When a free pair of neutral beryllium and osmium atoms (lowest electronic state found, classical scattering by the repulsive part of the potential, by centre-of-mass energy) is calculated with scalar-relativistic LDA (remark: not checked against measurements), the cross section for momentum transfer at an energy of 100 eV is 2.30 Å², the cross section for momentum transfer at an energy of 300 eV is 1.32 Å², the cross section for momentum transfer at an energy of 1000 eV is 0.627 Å² and the cross section for momentum transfer at an energy of 3000 eV is 0.279 Å².